First-principles data

| Formula | Symmetry | Method | Lattice constant a [Å] | c-axis lattice parameter [Å] | Crystallographic density Dx [g/cc] | Average nearest-neighbour interatomic distance [Å] | Average distance from Se to its 3 nearest neighbors [Å] |
|---|---|---|---|---|---|---|---|
| InGa3SeS3 | P3m1 | PBE+D3(BJ) | 3.702 | 15.87 | 4.400 | 2.425 | 2.456 |